Simulation summary

Sc on La's site in hexagonal La2O3 (P-3m1) (charge -1, spin 1/2, about Cs symmetry, nucleus: La with 7 O at 2.32 to 2.75 Å, 3.98 Å from the atom with the most spin, mean of 2 alike) was studied in r²SCAN on HSE06 geometries (remark: hardly checked against measurements for such a metal; the cell is far too small for this state; the orbital term is left out, and may be large; the isotropic part lacks core polarization), where its isotropic ¹³⁹La hyperfine coupling a equals 15.9 MHz and its axial ¹³⁹La hyperfine coupling b (A∥ = a + 2b) equals -0.35 MHz.